First-principles data

PET-OMat-S (machine-learned potential) run on A15 V₃Ir, point defect Ni_Ir, 1 in 8 finished: substitution energy = 1.39 eV
DFT (PBEsol) run on D019 Ti₃Sn, point defect Ga_Sn, 1 in 6 finished: substitution energy = 0.10 eV
DFT (PBEsol) run on La3In5 (Cmcm), Ge substituting for In (site 3 of 3), 1 in 20 finished: substitution energy = -0.50 eV
DFT (PBEsol) run on SnPbS₂ (No. 47), point defect Cl_S (next to 2 Pb and 4 Sn), 1 in 12 finished: substitution energy = -0.06 eV
DFT (r2SCAN) run on BaCa₂Mg (No. 123), point defect Cu_Mg, 1 in 8 finished: substitution energy = 0.45 eV
rev-vdW-DF2 run on Nb₂AsP (No. 5), point defect Hf_Nb (site 5 of 5), 1 in 16 (remark: doubtful: it includes the strain energy of another functional's geometry) finished: substitution energy = -0.37 eV
hybrid DFT (HSE06) run on NiTa₂O₆ (No. 136), point defect Ge_Ni, 1 in 4 (remark: doubtful: it includes the strain energy of another functional's geometry) finished: substitution energy = 2.36 eV
DFT (r2SCAN) run on Cu2BiO4 (C2/c), Sb substituting for Bi, 1 in 4 (remark: doubtful) finished: substitution energy = -0.48 eV
DFT (PBEsol) run on TaNbMo6 (P4/mmm), W substituting for Nb, 1 in 4 finished: substitution energy = 0.20 eV
DFT-LDA run on V₃W (No. 123), point defect Nb_W, 1 in 8 (remark: doubtful: it includes the strain energy of another functional's geometry) finished: substitution energy = 0.44 eV
SG4 run on La₃Y₂Se₆ (No. 12), point defect S_Se (next to 3 Y), 1 in 18 (remark: doubtful: it includes the strain energy of another functional's geometry) finished: substitution energy = -0.28 eV
DFT (PBEsol) run on enargite-type Cu₃PSe₄, point defect Pt_Cu (site 2 of 2), 1 in 12 finished: substitution energy = 1.01 eV